First-principles data

| Crystal | Space group | System | Functional | Remark | Result |
|---|---|---|---|---|---|
| ZrIrP (10-10) surface | P-62m | film 16.6 angstroms in thickness | r²SCAN | - | density of electronic states g(E) within roughly 0.2 eV on either side of the Fermi level 0.434 states/eV per atom |
| LaPdAuGe2 | - | (100) film, about 9 Å thick (on the ordered crystal's own axes), with Cu for the outermost Au | BLYP | - | density of electronic states g(E) within roughly 0.2 eV on either side of the Fermi level 0.678 states/eV per atom |
| CsTl<sub>2</sub>NbTe<sub>4</sub> (001) surface | I-42m | film 4.5 angstroms in thickness | HSE | - | ionization potential 5.79 eV |
| In5Ga2P3As4 | Cm | neutral As vacancy (site 2 of 4), 42-atom cell, from the pure elements | r²SCAN | doubtful | formation energy 2.56 eV |
| Zr<sub>4</sub>CoAg | P4/mcc | - | MACE-MPA-0 (machine-learned potential) | - | compression modulus 102 GPa |
| Zr<sub>6</sub>SnGeSi<sub>2</sub> | Amm2 | - | GGA-PBEsol | - | density of electronic states g(E) within roughly 0.4 eV on either side of the Fermi level 0.721 states/eV per atom; energy of mixing ΔE<sub>mix</sub> (reference states: Zr<sub>3</sub>GeSi and Zr<sub>3</sub>SnSi, both in space group Cmmm) 5.860 meV/atom |
| SrCd<sub>6</sub>Zn<sub>3</sub>Ag | P-6m2 | - | GGA-PBEsol | - | density of electronic states g(E) within roughly 0.4 eV on either side of the Fermi level 0.344 states/eV per atom; maximum phonon frequency at Γ (simulation cell) 165.5 cm^-1; energy of mixing ΔE<sub>mix</sub> (reference states: SrCd<sub>6</sub>Zn<sub>4</sub> and SrCd<sub>6</sub>Ag<sub>4</sub>, both in space group P-6m2) -0.958 meV/atom |
| LaOs<sub>2</sub>B<sub>2</sub> | Fddd | neutral boron monovacancy, 30-atom supercell, elemental reference states | r2SCAN+SOC | doubtful: it includes the strain energy of another functional's geometry | formation energy 3.41 eV |
| cubic CaSiO<sub>3</sub> perovskite | - | palladium at the calcium position, doped with 25% palladium | PBE0-1/3 | - | net spin magnetisation per cell 2 μ_B; maximum atom-resolved spin moment 1.438 μ_B |
| Y<sub>5</sub>CS<sub>5</sub> | C2/m | - | r2SCAN+SOC | - | density of electronic states g(E) within roughly 0.4 eV on either side of the Fermi level 0.200 states/eV per atom |
| HfZr3CN3 | P4mm | Pb substituting for Zr (next to 6 N), 1 in 12 | AM05 | doubtful: it includes the strain energy of another functional's geometry | substitutional energy 6.92 eV |
| W<sub>3</sub>Si<sub>4</sub> | I4/mmm | - | r²SCAN | - | density of electronic states g(E) within roughly 0.4 eV on either side of the Fermi level 0.199 states/eV per atom |